CoAl (space group Pm-3m), free-standing 0.78 nm diameter [100] nanowire, Al6Co6 per period, 12 atoms in total by r2SCAN on rescaled PBEsol geometries (remark: not checked against measurements) → excess energy over the bulk crystal (0 K) 1.028 eV/atom, excess energy per nominal surface area (0 K) 2.86 J/m²
Co (space group Fm-3m), free-standing 0.49 nm thick (110) film, number of atomic layers N = 4 by RPBE on rescaled PBEsol geometries (remark: not checked against measurements) → excess energy over the bulk crystal (0 K) 0.600 eV/atom, excess energy per nominal surface area (0 K) 2.16 J/m²
NiSi (space group Pnma), free-standing 0.57 nm diameter [001] nanowire, Ni6Si6 per period, 12 atoms in total by RPBE on rescaled r2SCAN geometries (remark: not checked against measurements; partly reconstructed from the ideal cut) → excess energy over the bulk crystal (0 K) 0.933 eV/atom, excess energy per nominal surface area (0 K) 1.74 J/m²
WSi2 (space group I4/mmm), free-standing 1.06 nm diameter [100] nanowire, W7Si14 per period, 21 atoms in total by r²SCAN (remark: not checked against measurements; magnetic here, unlike the bulk, perhaps spuriously) → excess energy over the bulk crystal (0 K) 0.829 eV/atom, excess energy per nominal surface area (0 K) 2.61 J/m²
Mo3Al (space group Pm-3n), free-standing 0.93 nm thick (100) film, 7-layer slab, Al/Mo-terminated on both sides by RPBE on rescaled r2SCAN geometries (remark: not checked against measurements) → excess energy over the bulk crystal (0 K, surplus atoms referred to Al metal) 0.491 eV/atom, excess energy per nominal surface area (0 K, surplus atoms referred to Al metal) 2.37 J/m²
Au (space group Fm-3m), free-standing 0.44 nm thick (110) film, number of atomic layers N = 3 by r²SCAN (remark: not checked against measurements) → excess energy over the bulk crystal (0 K) 0.571 eV/atom, excess energy per nominal surface area (0 K) 1.14 J/m²
MoP (space group P-6m2), free-standing 3.02 nm thick (0001) film, 19-atomic-layer slab with two P-terminated surfaces by PBEsol on rescaled r2SCAN geometries (remark: not checked against measurements) → excess energy over the bulk crystal (0 K, surplus atoms referred to black P) 0.083 eV/atom, excess energy per nominal surface area (0 K, surplus atoms referred to black P) 1.42 J/m²
IrAl (space group Pm-3m), free-standing 0.44 nm diameter [111] nanowire, Al3Ir3 per period, 6 atoms in total by PBEsol on rescaled r2SCAN geometries (remark: not checked against measurements) → excess energy over the bulk crystal (0 K) 2.103 eV/atom, excess energy per nominal surface area (0 K) 2.80 J/m²
CoSi2 (space group Fm-3m), free-standing 1.13 nm thick (110) film, 6 atomic layers by RPBE on rescaled r2SCAN geometries (remark: not checked against measurements) → excess energy over the bulk crystal (0 K) 0.216 eV/atom, excess energy per nominal surface area (0 K) 1.52 J/m²
Ir (space group Fm-3m), free-standing 0.19 nm thick (100) film, thickness of 1 atomic plane by RPBE on rescaled r2SCAN geometries (remark: not checked against measurements; the relaxation wasn't fully converged) → excess energy over the bulk crystal (0 K) 2.644 eV/atom, excess energy per nominal surface area (0 K) 2.80 J/m²
NiSi2 (space group Fm-3m), free-standing 0.63 nm diameter [110] nanowire, Ni3Si6 per period, 9 atoms in total by PBEsol on rescaled r2SCAN geometries (remark: not checked against measurements) → excess energy over the bulk crystal (0 K) 0.911 eV/atom, excess energy per nominal surface area (0 K) 1.75 J/m²
PtSi (space group Pnma), free-standing 0.57 nm diameter [010] nanowire, Pt3Si3 per period, 6 atoms in total by RPBE on rescaled r2SCAN geometries (remark: not checked against measurements; run without spin, though it may be magnetic) → excess energy over the bulk crystal (0 K) 0.818 eV/atom, excess energy per nominal surface area (0 K) 1.20 J/m²